First-principles data

compound & space group & case & functional & remark & result \\
\hline
(100)-oriented freestanding β-Ga2O3 (C2/m) film 6 cation layers thick & - & 2×1 slab supercell, top and bottom each binding 5 H2O per 35 Å² cell, (hkl) in the 12.2 × 3.0 × 5.8 Å setting & PBEsol on r2SCAN+rVV10 geometries & the same calculation in r2SCAN+rVV10 missed its lab check & surface energy per unit area (mean of both faces, relative to the crystal and free H2O at 0 K) -1.08 J/m^2; binding energy per adsorbed H2O relative to the pristine film (negative for favorable binding) -0.739 eV \\
titanium & P63/mmc, no. 194 & (0 1 -1 11) surface, unreconstructed (0001) vicinal & r2SCAN+rVV10 on rescaled PBEsol geometries & not checked against measurements; run without spin, though a magnetic state lies lower & surface energy per unit area 2.46 J/m^2 \\
free-standing (100) slab of antipolar orthorhombic (Pbca) Hf0.5Zr0.5O2 with 6 cation layers & - & indexed using lattice parameters 10.0, 5.2 and 5.1 Å, alternating planes of hafnium and zirconium, uptake of 2 HF per 27 Å² cell on each face & r2SCAN on r2SCAN+rVV10 geometries & not checked against measurements & surface energy per unit area (mean of both faces, relative to the crystal and free HF at 0 K) -0.92 J/m^2; ΔE vs. bulk m-phase (P21/c) and free HF at 0 K -212.9 meV per cation; E(parent bulk) − E(monoclinic P21/c bulk) 40.9 meV per cation \\
free-standing (100) slab of tetragonal (P42/nmc) ZrO2 with 8 cation layers & - & orientation given for a 3.6 × 3.6 × 5.2 Å bulk cell, top and bottom each with 2 × (O exchanged for 2 F) per 37 Å² & PBEsol on r2SCAN+rVV10 geometries & not checked against measurements; it may have no barrier to the lower form; only metastable & surface energy per unit area (mean of both faces, relative to the crystal and free HF and H2O at 0 K) -0.41 J/m^2; energy above the monoclinic bulk (space group P21/c), with HF and H2O referenced to the free molecules at 0 K -40.7 meV per cation; abs. face-to-face vacuum-level offset 0.00 eV \\
a free-standing (101) film of 8 cation layers cut from non-polar orthorhombic (Pbcn) HfO2 & - & indexed on a 4.9 × 5.7 × 5.2 Å cell, with 2 H2O taken up on each face per 41 Å² cell & r2SCAN+rVV10 & this method missed its lab check & surface energy per unit area (mean of both faces, relative to the crystal and free H2O at 0 K) 0.45 J/m^2 \\
free-standing GeO2 in the rutile structure (P42/mnm, (101) slab, thickness = 6 cation layers) & - & 2×1 supercell, 2 × (NH substituted for O) per 46 Å² cell on each surface & r2SCAN+rVV10 & not checked against measurements & surface energy per unit area (mean of both faces, relative to the crystal and free NH3 and H2O at 0 K) 1.92 J/m^2; energy above bulk rutile (P42/mnm) plus free NH3 and H2O at 0 K 462.1 meV per cation; energy per O-to-NH exchange on the clean film by reaction with NH3 and loss of H2O (products minus reactants) -0.212 eV \\
nickel disilicide (375) & - & fluorite structure, unreconstructed, vicinal to (111), terraces terminated by a complete Si-Ni-Si trilayer, third most stable edge termination in PBEsol at mid-range chemical potentials, lowest-coordinated atom 4-fold Ni, Si deficit of 1 per period relative to bulk plus terraces & RPBE on rescaled PBEsol geometries & not checked against measurements & surface energy per unit area (chemical potentials midway between the pure elements' limits) 1.07 J/m^2 \\
unsupported ultrathin film of alpha-phase Al2O3 (corundum, R-3c) consisting of 6 cation layers parallel to (11-20) & - & orientation given for a 4.8 × 4.8 × 13.0 Å bulk cell, top and bottom each with 1 × (O exchanged for 2 Cl) per 36 Å² & one-shot HSE06 on r2SCAN+rVV10 orbitals and geometries & not checked against measurements & surface energy per unit area (mean of both faces, relative to the crystal and free HCl and H2O at 0 K) 1.50 J/m^2; energy of formation from bulk α-phase (corundum, R-3c), free HCl and free H2O at 0 K 277.4 meV per cation; substitution energy per O replaced with 2 Cl, relative to the clean slab, with HCl as reactant and H2O as by-product (negative if exothermic) -1.390 eV; ionisation energy minus that of the adsorbate-free film (taken from the bulk valence band edge, mean of both sides) -0.49 eV \\